1. UAu4Al (space group F-43m): r2SCAN meta-GGA volume per atom 20.0 Å3/atom